Computed values

Compound & Space group & Method & Result \\
\hline
CsYTe2 & P63/mmc & r²SCAN+rVV10 & theoretical density 5.11 g/cm^3; E$_{compound}$ − E$_{competing}$ phases -89 meV/atom; cohesive energy 4.21 eV/atom \\
TaNb2GaB4 & P-6m2 & r2SCAN meta-GGA & enthalpy of formation -0.71 eV/atom \\